First-principles data

crystal; symmetry; functional; highest magnetic moment on any atom [Bohr magnetons]; saturation magnetisation μ_0M_s [T]; ferromagnetic stabilization energy relative to the lowest competing magnetic order [meV per magnetic atom]
In₄MnO₈Zn; F4̄3m, no. 216; r2SCAN+U; 4.13; 0.00; -1